Calculated properties

Si(110), with one H on each top Si atom, etch step (*Si)(*SiH)SiF2 + F2(g) → (*SiH)SiF3 + *SiF (F2 breaking the Si-Si back bond; once the site has reacted with 1 HF), 1.25 nm² cell by r2SCAN+rVV10 → shift in the out-of-plane dipole per cell relative to the pre-step surface (positive toward vacuum, after reaction and loss of any volatile product) -0.23 e Å
(101) α-cristobalite SiO₂ bearing 4.9 NH₂ groups per nm², etch step (*O)3Si(NH2) + HF(g) + HF(g) → (*O)2SiF(NH2) + *OH + HF(g) (HF breaking the Si-O back bond, with a second HF as the proton's relay), computational cell spanning 1.63 nm² in the surface plane by r2SCAN+rVV10 (remark: the surface is metastable, as it has a lower form) → shift in the out-of-plane dipole per cell relative to the pre-step surface (positive toward vacuum, after reaction and loss of any volatile product) -0.33 e Å
Ge(100)(2×1) with two F atoms per dimer (one on each Ge), etch step (*Ge)2(*GeF)GeF + H2O(g) + H2O(g) → (*Ge)2(*GeF)Ge(OH) + HF(g) + H2O(g) (H2O replacing F, with a second H2O as the proton's relay), computational cell spanning 1.28 nm² in the surface plane by r2SCAN+rVV10 → shift in the out-of-plane dipole per cell relative to the pre-step surface (positive toward vacuum, after reaction and loss of any volatile product) 0.27 e Å
(100) surface of Si₀.₅Ge₀.₅ in the 2×1 reconstruction with one F at each end of every dimer, etch step (*Ge)(*Si)(*SiF)GeF + HF(g) → (*Ge)(*SiF)GeF2 + *SiH (HF breaking the Ge-Si back bond), initial Ge coordination: F 1.75, Si 2.40, Si 2.47, Ge 2.44 Å, 2.40 Å bond broken, cell area 1.22 nm² by r2SCAN+rVV10 (remark: one random arrangement of the alloy) → change in outward dipole moment per cell from the initial surface to the transition state 0.03 e Å, transition-state Hirshfeld charge of the reacting silicon atom -0.06 e, transition-state Hirshfeld charge of the reacting germanium atom 0.29 e, transition-state Hirshfeld charge of the reacting fluorine atom -0.10 e, transition-state Hirshfeld charge of the reacting hydrogen atom 0.07 e, change in surface-normal dipole per cell with products adsorbed vs. the pre-reaction surface (outward positive) -0.07 e Å